w-Al₀.₆₇Sc₀.₃₃N(0001) capacitor (Mo(110) electrodes, shorted, V = 0), 8 cation planes thick, ordered alloy with zigzag chains of the rarer cation, bcc Mo strained to fit the film, single domain, with Ti in place of the metal of the electrode's first plane at its top interface | PBEsol on r²SCAN+rVV10 geometries (remark: not checked against measurements; an interface reacted) | difference between the polarities in the two interfaces' mean electron barrier (polarized up minus down): -0.05 eV